At the rVV10 level, CdZnCl4 in P2/m shows a formation enthalpy of -1.3 eV/atom.

According to GGA-PBE, Hf3NbFe8 in P3m1 (+1.6% uniaxial strain along [0001]) has a lattice parameter a of 4.885 Å, a c lattice constant of 8.110 Å, a crystal density of 10.65 g/cc, a ⟨dNN⟩ of 2.578 Å, a shortest Hf nearest-neighbour distance of 2.857 Å and a distance from hafnium to the furthest atom in its first coordination sphere of 3.055 Å.

According to vdW-DF-C09, CuBiBr2I2 in P2/m (at 1.5 GPa) has an average electron effective mass of 0.38 m_0.

At the DFT-LDA level, Sc3LaN in Pm-3m shows a bulk modulus of 86 GPa.

According to HSE06@PBE, ferroelectric LiNbO3 (at 3 GPa) has a calculated electronic band gap of 5.5 eV. In experiments on LiNbO3 (R3c) at ambient pressure, the band gap is 4.0 eV (approximate).

At the MACE-MPA-0 (machine-learned potential) level, Cd2Zn2S3Se in P3m1 (+1.5% biaxial strain in the (0001) plane) shows an energy relative to the unstrained structure of 3.163 meV atom⁻¹ and an avg. in-plane stress (+ = tension) of 1.379 GPa.

According to GFN1-xTB (tight binding), W3MoS7Se in P3m1 has a calculated lowest direct bandgap of 1.125 eV.

At the GGA-PBEsol level, GeSi2O6 in C222 (-2.4% biaxial strain in the (001) plane) shows an energy relative to the unstrained structure of 6.156 meV atom⁻¹ and an avg. in-plane stress (+ = tension) of -2.732 GPa.

According to GGA-PBEsol, Al2NP in R3m (+1.5% biaxial strain in the (0001) plane) has a strain along the (0001) plane normal of -0.787 %.

At the PET-OMAD-S (machine-learned potential) level, a sheet of Sb2S3 (-1.6% uniaxial strain along a shortest lattice vector) shows an energy relative to the unstrained structure of 1.015 meV atom⁻¹ and a uniaxial stress (tension positive) of -0.827 N/m.

At the DFT-LDA level, an isolated sheet of CoCrCl6 shows a largest on-site spin moment of 2.672 μB.

According to MACE-MPA-0 (machine-learned potential), Ta3Nb3Al4 in Amm2 (remark: without LO-TO splitting) has a top zone-centre optical mode of 439 cm-1.

According to r²SCAN, Y2NiTiO6 in P21/c has a net magnetization of 0.2 μB per atom.

At the PBE+U level, CsK2Fe2O4 in Cmcm shows a formation enthalpy of -1.6 eV/atom.

At the PET-OMat-S (machine-learned potential) level, LiBeBi in P4/nmm shows a formation enthalpy of 0.0 eV/atom.

At the r²SCAN level, rock-salt VO in Fm-3m (remark: not the ground state; doubtful) shows a DOS within ~0.2 eV of EF of 1.207 states/eV per atom and an average vF of 4.121 10⁵ m/s.